Task: estimate the mBEEF result for a (001) film of IrSbAs (about 9 Å thick (on the ordered crystal's own axes), with P for the outermost As).
Answer: calculated band gap 0.00 eV

Task: estimate the HSE06 result for the (010) surface of Ti2TaMo6 (C2/m) (13.2 Å film).
Answer: calculated band gap 0.00 eV

Q: What does HSE06 give for BaIrNiZn (#160)?
A: The calculated band gap is 0.00 eV.

Q: What does r2SCAN give for Pd$_{4}$Co$_{3}$NiGe$_{4}$ (#121)?
A: The calculated band gap is 0.00 eV.

Q: What does PBEsol+DMFT give for Mg4CoIr3Sn4 (I-42m)?
A: The calculated band gap is 0.00 eV.

Q: What does HSE06 give for Hf$_{3}$Ni$_{2}$Si$_{3}$Ge (#8)?
A: The calculated band gap is 0.00 eV.

Q: What does LDA give for the (010) surface of BaScAuSe$_{3}$ (#11) (d$_{slab}$ = 4.1 Å)?
A: The calculated band gap is 1.66 eV.

Task: estimate the LDA result for a (10-11) film of ZrGe2O6 (about 12 Å thick (on the ordered crystal's own axes), with Se for the outermost O).
Answer: calculated band gap 2.11 eV

Task: estimate the HSE06 result for BaInP (P4/nmm).
Answer: calculated band gap 0.00 eV

Q: What does HSEsol give for a film, in (110) orientation, of SrTcO$_{3}$ (thickness t ≈ 10 Å (ordered-cell indices))?
A: The calculated band gap is 1.62 eV.

Task: estimate the evGW0@PBEsol result for LiTaCoAl (F-43m).
Answer: calculated band gap 0.88 eV

Q: What does r2SCAN give for the (100) surface of Pt$_{2}$CuIn (#139) (d$_{slab}$ = 8.1 Å)?
A: The calculated band gap is 0.00 eV.